Calculated properties

r2SCAN with half a core hole run on amorphous phase of In-Ga-Zn-O with 4:1:1 cation stoichiometry, O atom (neighbours In at 2.12 Å (which has 6 O), In at 2.15 Å (4 O), In at 2.22 Å (6 O), In at 2.33 Å (5 O); 2.38 Å from the defect) at an O vacancy (charge 0; the missing O was bonded to 4 In; nearest metals In at 1.6 Å, In at 1.9 Å, In at 2.0 Å, In at 2.7 Å and In at 3.6 Å), 1 eV broadening, energy scale calibrated to ZnO's measured peak (remark: such values missed their lab check; a learned potential made the glass) finished: onset of the O K-edge absorption (where the cross-section reaches 0.25 Mb) = 530.55 eV, centroid of the O K-edge absorption (over 528 to 548 eV) = 538.25 eV, peak energy of the O K-edge absorption (1st of 2 peaks) = 533.2 eV, peak energy of the O K-edge absorption (2nd of 2 peaks) = 539.2 eV
DFT-PBEsol run on monolayer of NbOI2-type NbOFCl (Cl and F on alternate bridges, with the metals paired across Cl), in a form that is antipolar, with alternate rows of cells reversed, on the polar form's lattice (remark: not checked against measurements) finished: energy relative to the polar form = -7.8 meV per 8-atom cell
DFT-r2SCAN run on wurtzite AlN with Mg on 16.7% of the cation sites and Ge on 16.7% of the cation sites, stress-free, one quasi-random Al32Mg8Ge8N48 cell, uniform polarization reversal through the layered hexagonal structure (remark: the same calculation in r2SCAN+rVV10 missed its lab check; real films switch at far lower fields) finished: intrinsic coercive field from the path's steepest slope (forward) = 34.3 MV/cm, intrinsic coercive field from the path's steepest slope (backward) = 33.5 MV/cm
r2SCAN+rVV10 run on non-crystalline Si2N2O with 1.7 NH2, 3.4 OH and 3.4 NH terminations per nm², O atom (bonded to N of the surface) of reacted O2 (split into O (on N) and O (on Si)), coverage 0.85 per nm² (remark: one small patch, and a learned potential made the glass; the surface is metastable, as it has a lower form; other products may be lower) finished: bond length O-N (to the surface) = 1.32 Å, height above the adsorbate-free surface's top heavy atom = -2.6 Å